DFT results

* Sn2S3Se (Imm2), As on the Se site, on 1 of 4 sublattice sites: r²SCAN substitution energy 1.7 eV
* Cd2SSe (R-3m): r²SCAN cell volume per atom 22 Å^3/atom
* HfSiC2 (R3m), B substituting for Si, 1 in 7: revTPSS (remark: doubtful: it includes the strain energy of another functional's geometry) substitution energy 3.5 eV
* AlB2(11-20) slab (P6/mmm), thickness t = 7.5 Å: rSCAN work function Φ 5.0 eV
* Pt2SSe3 (Pm), Sb substituting for Pt (next to 2 S and 4 Se), 12.5% Sb: r²SCAN+D3(BJ) a 5.358 Å, unit-cell parameter b 3.691 Å, cell length c 6.391 Å, average distance from the dopant site to its 6 nearest neighbors 2.654 Å, change in average atomic volume 3.063 %
* Pt5HgP (P4/mmm), Ir substituting for Pt (12-fold site), 1 in 20: r²SCAN substitution energy 1.2 eV
* CsAgF3 (I4/mcm): r²SCAN+SOC electronic density of states near the Fermi level (within about 0.4 eV) 0.253 states/eV per atom
* Si4Sn3Ge (Pm-3m): AM05 electronic density of states near the Fermi level (within about 0.4 eV) 0.605 states/eV per atom
* MoS2, Sb on the S site in a sheet, Sb doping level: 4.17%: DFT-LDA (remark: doubtful) work function Φ 5.8 eV
* Si3Sn (P-4m2), +1.6% biaxial strain in the (001) plane: HSE computed largest energy gap near the Fermi level 0.918 eV, computed energy separation between the highest filled and lowest empty states 0.918 eV
* InAlN2(11-20) slab (P3m1), thickness t = 8.3 Å: PBE0@PBE computed E_g (direct) 2.793 eV [expt.: Al0.5In0.5N (alloy, wurtzite, P63mc): optical gap = 2.56 eV (film, sputtered on sapphire, degenerate n-type 10^20-10^21 cm-3, Burstein-Moss shifted)]
* Cs3Rb3Au2Ge8 (Pmm2): MACE-MPA-0 (machine-learned potential) incompressibility 18 GPa
* C, substitutional B dopant in a sheet, B doping level: 3.12%: HSE net μ_spin per cell 1 μ_B, maximum site-projected spin moment 0.129 μ_B
* InGaSe2 (P-3m1): PBE+D3(BJ) formation enthalpy -0.5 eV atom⁻¹
* WSSe (P3m1), P on the Se site (site 2 of 4), on 1 of 12 sublattice sites: PBE+D3(BJ) substitution energy 1.2 eV
* Hf3TiO8 (I-42m): SevenNet-l3i5 (machine-learned potential) formation enthalpy -3.4 eV atom⁻¹
* WMo3N4(11-20) slab (P-6m2), thickness t = 5.7 Å: GGA-PBE work function Φ 4.2 eV
* ScInN2, (110) film, about 9 Å thick ({100} on the underlying cubic axes), with Y for the outermost Sc: r²SCAN computed energy gap 0.2 eV
* TiSnS3Se (P3m1): HSE computed largest energy gap near the Fermi level 0.698 eV, computed energy separation between the highest filled and lowest empty states 0.698 eV
* wurtzite BN(11-20) slab, thickness t = 7.6 Å: HSE06@PBE EA 2.1 eV [expt.: BN (cubic, F-43m): electron affinity = -0.3 eV]
* Ba2Cl3F (Pmc21): GGA-PBEsol average bond length from Cl to its 3 closest atoms 3.097 Å
* vacancy-ordered double perovskite Cs2SnBr6(111) slab (Fm-3m), thickness t = 12.5 Å: GGA-PBEsol E_vac − E_VBM 6.3 eV
* Hf3ZrN4 (P4/mmm), neutral N vacancy (next to 2 Hf and 4 Zr), 32-atom cell: r²SCAN average outward breathing displacement of the defect's nearest neighbours 0.000 Å, largest host-atom relaxation distance 0.056 Å
* CdHgSeTe (R3m): AM05 cell volume per atom 32 Å^3/atom
* WPt(101) slab (P4/mmm), thickness t = 11.4 Å: r²SCAN (remark: doubtful: it includes the strain energy of another functional's geometry) surface formation energy 2.4 J/m²
* Ga3AlP4 (Amm2), neutral Al interstitial, 32-atom cell, from the pure elements: r²SCAN (remark: doubtful: it includes the strain energy of another functional's geometry) E_f 3.5 eV
* 3R-MoTe2, freestanding sheet, 4-layer: rev-vdW-DF2 (remark: doubtful) E_vac − E_VBM 5.0 eV [expt.: MoTe2 (P63/mmc): ionisation energy = 4.9 eV ((0001) face, photoemission)]
* Na5Cl4Br(11-20) slab (R-3m), thickness t = 4.0 Å: PET-OMat-S (machine-learned potential) surface formation energy 0.2 J/m²
* Zr2CSn MAX phase (P63/mmc), Sc on the Zr site, Sc doping level: 25%: rSCAN electronic density of states near the Fermi level (within about 0.4 eV) 0.352 states/eV per atom
* In2AlGaP3As (Cm): GW (G0W0 from PBE) computed energy gap 1.5 eV
* SnSiO4 (P21/c): GGA-PBEsol electron band mass 0.29 mₑ
* Ge3Si3N8 (P-6), neutral N vacancy (next to 2 Ge and 1 Si), 28-atom cell: RPBE (remark: doubtful) net μ_spin per cell 0.167 μ_B, maximum site-projected spin moment 0.049 μ_B